Within HSE06-D3(BJ)//r2SCAN+rVV10, a neutral P atom on Si's site in clean silicon(001)-2×1 with its top two layers of germanium (A = 2.36 nm² per surface cell) (remark: r2SCAN+rVV10 missed its lab check; its electronic state is in doubt; may include the trapping of the dopant's carrier) is found to have a ΔE_seg (L9 → L3, trough site between dimer rows), <0 favourable of -0.15 eV, a segregation energy from the ninth to the third atomic layer (under a dimer row), negative if favourable of -0.61 eV, an E_seg, 9th → 4th layer, between dimer rows (negative if favorable) of -0.18 eV, an E_seg(9→4), site below a dimer row, negative = favourable of -0.43 eV and a segregation energy from layer 9 to layer 6, negative if favorable of -0.19 eV. Within r2SCAN-D4//ωB97X-D3(BJ), SiH2(NC4H8)⁺ formation from gas-phase SiH3(NC4H8) (e⁻ + SiH3(NC4H8) → SiH2(NC4H8)⁺ + H + 2e⁻) (ligand: pyrrolidino) (remark: not checked against measurements) is found to have a thermodynamic threshold (T = 0 K) of 9.83 eV. Within ωB97M-V/SMD//B3LYP-D4, the intermediate in the aqueous cleavage of the B-O bond of BF2-OSi(OH)3 (a cluster model of borosilicate glass) by OH⁻ (3 further explicit waters, etchant at 1 mol/L, associative path; at this point: adduct) is found to have a Wiberg bond index of the B–O bond to the leaving group of 0.79, an IAO-derived charge of the boron center of 1.00 e and an IAO atomic charge on the departing O atom of -0.92 e. The reaction O-H* + butanal → O-(butanal·H)* on TiN(111), with a full layer of O in the places of the next N, and H on one O in three (0.93 nm² cell, gas at 10 Pa) was studied in transition-state theory on r2SCAN+rVV10 (remark: this method missed its lab check on sticking probabilities; the product can fall back, so it assumes a further step that takes 1 s), where its log10 of net reaction events per site per second at 150 °C, disregarding competing reactions equals -6.1, its log10 of net reaction events per site per second at 250 °C, disregarding competing reactions equals -7.8, its log10 of net reaction events per site per second at 350 °C, disregarding competing reactions equals -9.0 and its log10 of net reaction events per site per second at 450 °C, disregarding competing reactions equals -9.8. Within HSE06 (relaxed in HSE06), chlorine substituting for oxygen in amorphous InGaZnO4 generated with a cooling rate of 270 K/ps (first coordination shell of the O site before defect formation: Ga 1.87 Å, Zn 2.03 Å, Zn 2.05 Å, In 2.26 Å) (remark: a learned potential made the glass; not checked against measurements; one site in one model; includes a lasting rearrangement of the glass) is found to have a ΔE_rxn of O vacancy filling (½Cl2 reference, charge 0 → +1, E_F = E_C, negative when favored) of -1.97 eV and a ΔE_rxn of O vacancy filling (½Cl2 reference, charge +2 → +1, E_F = E_C, negative when favored) of -1.51 eV. Within RPBE, the fcc Ir(111) / melt-quenched TiN (≈ 5 Å) / fcc Ir(111) trilayer (lowest-energy configuration among 3 small samples, ordered bottom → top, parallel close-packed directions, leads aligned to each other) (remark: the same calculation in r2SCAN missed its lab check; a learned potential made the glass; the film has reacted with the leads) is found to have a minimum rigid work of separation over all cuts of 3.42 J m⁻², a W_sep (relaxed) at the weakest rigid cut of 3.19 J m⁻², a rigid work of separation between the lower Ir and the TiN of 3.72 J m⁻² and a rigid-cut work of separation, TiN/upper Ir of 3.73 J m⁻². the aqueous cleavage of the Si-Ge bond of Si(GeH3)(OH)2-GeH3 (a cluster model of SiGe) by water (helped by ethylenediamine) (3 further explicit waters, etchant at 1 mol/L, associative path) was studied in LC-ωPBE-D3(BJ)/SMD//B3LYP-D4 (remark: this method missed its lab check; the change with temperature is unreliable; ωB97M-V's barriers for Ge and SiGe are far above those from measured etch rates), where its log10 of the pseudo-first-order Eyring rate constant per bond in s⁻¹ at 80 °C and 1 mol/L etchant equals 4.9. Within RPBE, sulfur substituted for silicon at the (110) twin boundary in MnP-structured NiSi (0.68 nm² per solute atom) (remark: not checked against measurements; the fracture surfaces are metastable) is found to have a free-surface minus interface segregation energy per solute atom (Rice-Wang, negative = embrittling), with the most stable site on either fracture surface of -2.29 eV. Slip by 1/6[11-2] on (111) in InAs (F-43m, No. 216) (glide set, n = 2×10²⁰ cm⁻³) was studied in LDA on r2SCAN geometries (remark: not checked against measurements), where its unstable stacking fault energy γ_usf with relaxation only normal to the slip plane equals 1099 mJ/m² and its generalised stacking fault energy at complete slip, with relaxation restricted to the normal direction equals 38.3 mJ/m². The reaction O-H* + Ru(chd)(CO)3 → O-Ru(CO)3(chd·H)* (Ru(chd)(CO)3 = tricarbonyl(1,3-cyclohexadiene)ruthenium) on methyl-terminated amorphous SiO2 with residual OH (2.8 Si-CH3 and 1.4 OH per nm²), a model of SiOCH (A = 1.45 nm² per cell) was studied in HSE06-D3(BJ)//r2SCAN+rVV10 (remark: r2SCAN+rVV10 missed its lab check on barriers; one patch of a glass that a learned potential made; the slab may have a lower form), where its surface reaction barrier starting from the adsorbed state equals 1.33 eV and its transition-state level, with the zero of energy at the separated reactants equals 0.59 eV. Cleavage through a sheet of As on Cu sites in the (111) plane of Cu (Fm-3m) (4.52 As per nm² or 1 per 4 primitive cells of the plane, neutral cell, cut between atomic planes 2.06 Å apart, with As in the crystal before cleaving) was studied in r2SCAN meta-GGA, where its net Bader charge of arsenic equals -0.32 e, its minimum As-Cu distance equals 2.527 Å and its out-of-plane expansion at the sheet equals 0.13 Å. Interstitial Ni in diamond-cubic Ge (Fd-3m) (neutral, 1e20 defects/cm³) was studied in HSE06 (partly with r2SCAN force constants) + T-matrix and Boltzmann transport (remark: the same calculation in r2SCAN missed its lab check; rough, as an atom is too loosely held to be harmonic), where its average phonon-defect scattering rate at 0.5 THz equals 0.014 ns⁻¹, its average phonon-defect scattering rate at 1 THz equals 0.31 ns⁻¹, its average phonon-defect scattering rate at 1.5 THz equals 12 ns⁻¹, its average phonon-defect scattering rate at 2 THz equals 39 ns⁻¹, its average phonon-defect scattering rate at 3 THz equals 65 ns⁻¹ and its average phonon-defect scattering rate at 4 THz equals 25 ns⁻¹. Within RPBE//rev-vdW-DF2, splitting of HCOOH* into HCO* and OH* on the (110) face of molybdenum with preadsorbed fluorine at 7.1 × 10¹⁴ cm⁻² (in-plane cell area 1.12 nm²) (remark: the barrier may be too high, as the path starts above the reactants' lowest state; the layer rearranges into a higher form than its reference, and a lower one may exist; any barrier to entering the layer is left out) is found to have a transition-state energy referenced to the vapor-phase reactant of 0.40 eV. the gas-phase reaction Ta((CH3)3CN)(N(CH3)2)3 → Ta((CH3)3CN)(CH3NCH2)(N(CH3)2) + HN(CH3)2 was studied in PBE0-D3(BJ), where its size of the transition state's single imaginary frequency equals 1445 cm-1, its stretched C-H bond length in the TS geometry (bond breaking) equals 1.506 Å, its stretched Ta-N bond length in the TS geometry (bond breaking) equals 2.16 Å and its N-H separation at the saddle point for the nascent bond equals 1.306 Å. Within PBE0-D3(BJ)/SMD//B3LYP-D4 with no outer waters, the aqueous conversion of [Si(C2H3NO2)(OH)3]⁻ (trigonal bipyramidal, singlet, ligand bound by 1 O on N and 1 carbonyl O) to [Si(C2H4NO2)(OH)4]⁻ (trigonal bipyramidal, singlet, ligand bound by 1 O on N, protonated at amide N) (balanced by liquid water; ligand, in any protonation state: acetohydroxamate) (remark: not checked against measurements) is found to have a change in standard Gibbs free energy at 25 °C of 17.0 kJ mol⁻¹. Within HSE06 on r2SCAN geometries, InGaZnO4 in the R3m structure with 11.1% Nb occupancy of the Zn positions (dopant density 1.4×10²¹ cm⁻³) (crystalline, Ga and Zn in distinct layers, ordered neutral dopants, lattice constants fixed at pristine r2SCAN values, SOC neglected) (remark: not checked against measurements; its carriers are neither clearly free nor bound) is found to have a percentage contribution of niobium to the conduction band minimum (CBM) of 0.6 % and an exchange splitting of the conduction band minimum (minority minus majority spin) of 0.028 eV. Within r2SCAN+rVV10, the band of the antisymmetric N-H stretch of NH2 bonded to Si (one mode per cell) at the reacting site after the step NH3(g) → NH2* + H* (at the two atoms of one dimer (bare Si and bare Si)) on pristine Si(001)(2×1) (in-plane cell area of 2.4 nm²) (remark: the product may have lower forms) is found to have a wave number (harmonic) of 3615 cm-1, a ν_anh (Morse estimate) of 3456 cm-1 and a harmonic freq. (deuterated, H → D) of 2667 cm-1. gaseous TaCl2I (name: dichloroiodotantalum) was studied in r2SCAN-D4//ωB97X-D3(BJ) (remark: not checked against measurements; a ground state's spin is unsure; probably a little low, as the bonds to iodine come out too short), where its vertical electron affinity equals 1.33 eV. Within HSE06 on r2SCAN+rVV10 geometries, Mg-substituted polar orthorhombic HfO2 with Mg on 3.12% of cation sites and 1.56% of the O sites vacant to compensate it (film orientation (111), +3% biaxial strain, Hf31MgO63 simulation cell, one quasi-random structure) (remark: not checked against measurements) is found to have a computed bandgap (counting any defect levels) of 5.4 eV. Bis(ethylbenzene)molybdenum adsorbed on a full inhibitor layer of (dimethylamino)trimethylsilane (bound by SiMe3(NMe2) + H* → SiC3H9* + C2H7N; 2.7 per nm²), less one molecule per cell, on amorphous Al2O3 film surface with an areal OH density of 7.2/nm² (supercell area 1.11 nm², p_gas = 10 Pa) was studied in transition-state theory on r2SCAN+rVV10 (remark: not checked against measurements; crowded by its periodic images; one patch of a glass that a learned potential made; the slab has a lower form; with estimated vibrations), where its log10 θ_eq of the intact molecule at 250 °C, neglecting reactions equals -6.2. A free-standing 0.67 nm thick (111) film of Ir (Fm-3m, No. 225) (slab of 3 atomic layers, ordered F adlayer (7.8 atoms/nm²) on the top surface, 300 K, transport along [1-21]) was studied in PBEsol + non-self-consistent spin-orbit coupling on rescaled r2SCAN geometries (remark: not checked against measurements), where its ballistic electrical conductance per unit width with a rigid -0.2 eV shift of the Fermi level equals 13.4 G₀/nm, its ballistic electrical conductance per unit width with a rigid -0.1 eV shift of the Fermi level equals 14.0 G₀/nm, its ballistic electrical conductance per unit width with a rigid +0.1 eV shift of the Fermi level equals 14.1 G₀/nm and its ballistic electrical conductance per unit width with a rigid +0.2 eV shift of the Fermi level equals 13.3 G₀/nm. Within DFT (PBEsol), the polar Pca2₁ phase of ZrO2 with 6.25 cat.% Ge ((001)-oriented film at 0% epitaxial strain, biaxial, one Zr30Ge2O64 special quasirandom structure, uniform switching in which polar layers become spacers and vice versa) (remark: not checked against measurements) is found to have a ferroelectric switching barrier of 17.6 meV per formula unit, a ΔE(reversed − initial), same dopant site occupancy of 0.0 meV per formula unit and a ferroelectric polarization P_s along c, half of the total reversal 2P_s of 44.5 μC/cm². scission of surface-bound CH2C into surface-bound CH2 and a carbon adatom on the Al/Sc termination of Al3Sc(111) was studied in rev-vdW-DF2, where its C–C separation in the transition state of the bond undergoing scission equals 2.20 Å, its ν_imag of the transition state (magnitude, slab frozen) equals 529 cm-1, its Q_ads^TS (Bader, net) equals -3.16 e and its ZPE correction to the forward barrier equals -0.12 eV. Within r2SCAN-D4//ωB97X-D3(BJ), the gas-phase dissociation GeMe3(CH2Ph) → GeMe3 + CH2Ph (remark: not checked against measurements) is found to have a BDE at 0 K of 2.68 eV.